Simulation summary

Calculations on the dissociation of GeCl2(NH2) into GeCl(NH2) and Cl in the gas phase with r2SCAN-D4//ωB97X-D3(BJ) (remark: not checked against measurements) yield a bond dissociation energy at 0 K of 2.14 eV.

Calculations on a freestanding (10-10)-oriented film of wurtzite ZnO (P63mc, 6 cation layers thick) (2×1 cell, with 2 NH3 taken up on each face per 34 Å² cell) with one-shot HSE06 on r2SCAN+rVV10 orbitals and geometries (remark: this method missed its lab check; sensitive to the arrangement of H; the k-mesh can miss a band edge) yield an ionisation energy (from the bulk band edge, mean of both faces) of 5.59 eV.

Calculations on Sc-doped tetragonal (P42/nmc) ZrO2 with Sc on 6.25% of cation sites and compensating vacancies on 1.56% of O sites (clamped to the polar phase's (111) plane at +3% biaxial strain, in its own lowest orientation, one quasi-random Zr30Sc2O63 cell) with PBEsol (remark: the same calculation in r2SCAN+rVV10 missed its lab check; the tetragonal cell is distorted, and is tetragonal only on average) yield a mean static permittivity (at fixed strain) of 32.9, a static permittivity normal to the film (at fixed strain, with its fourfold axis at about 55° to the film's normal) of 25.1, a lowest principal static permittivity (at fixed strain) of 20.8, a middle principal static permittivity (at fixed strain) of 28.3 and a highest principal static permittivity (at fixed strain) of 49.5.

Calculations on N at the coincidence interface of Rh(111) with Si-terminated 3C-SiC(111) (one solute atom per 0.75 nm², matched at 4:3 surface cells, rotated by 30°, SiC strained by 0.7% and 0.7%) with r2SCAN (remark: not checked against measurements; an idealized interface, with no sites tried inside the SiC) yield a segregation energy from an interstitial site in bulk Rh (negative if bound) (most stable site) of -1.06 eV.